DFT results

SnGeSi$_2$O$_8$ (P1) | PBE (remark: doubtful) | hole mass (harmonic mean over directions) 6.382 m_e